First-principles data

[PET-OMat-S (machine-learned potential)] Sc5Co in C2/m: shear modulus (VRH average) = 29.69 GPa, Young's modulus E in the Hill approximation = 75.95 GPa, νH = 0.279, polycrystalline P-wave velocity = 5.163 km s⁻¹, transverse sound velocity vt of the polycrystalline aggregate = 2.858 km s⁻¹, Debye temperature (elastic) = 340.4 K